First-principles data

## H-covered InP(001), 2×2 reconstructed, neutral Cd atom on In's site, one hydrogen atom per dimer, 1.39 nm² surface cell
r2SCAN+rVV10 results
average Cd–host bond length for Cd in the second atomic layer: 2.62 Å
mean Cd-host bond length, fourth atomic layer: 2.60 Å
mean Cd-host bond distance (Cd in the 6th atomic layer): 2.55 Å
mean length of the Cd atom's bonds to the host (in the eighth atomic layer): 2.56 Å
mean length of the Cd atom's bonds to the host (in the tenth atomic layer): 2.55 Å